Formula  Symmetry  Method  Formation energy per atom [eV per atom]
Y2Sc2InN5  R3m  DFT-PBE  -1.36